Simulation summary

KRhAu3C6N6 in P312 | r2SCAN | magnetic moment 0.06 μB per atom
Ti4CoHg3 in P4/mmm | HSE12 | magnetic moment 0.67 μB per atom